a single Co adatom on one layer of pseudomorphic Rh on Cu(111)
functional: r2SCAN+rVV10
remark: not checked against measurements; the slab's magnetism may be an artefact; the added element's arrangement is assumed
E_a for hopping along the fast-diffusion direction: 0.075 eV

Ir monomer on monolayer MoTe2
functional: GGA-PBEsol
remark: the same calculation in r2SCAN+rVV10 missed its lab check on barriers
E_a for hopping along the fast-diffusion direction: 1.163 eV

P adatom on Ru(10-10)
functional: RPBE
remark: the same calculation in r2SCAN+rVV10 missed its lab check on barriers; the slab's magnetism may be an artefact
E_a for hopping along the fast-diffusion direction: 0.628 eV
hopping diffusion barrier along the second easiest direction: 1.044 eV

F adatom on Mo(211)
functional: GGA-PBEsol
remark: the same calculation in r2SCAN+rVV10 missed its lab check on barriers
E_a for hopping along the fast-diffusion direction: 0.392 eV
hopping diffusion barrier along the second easiest direction: 1.102 eV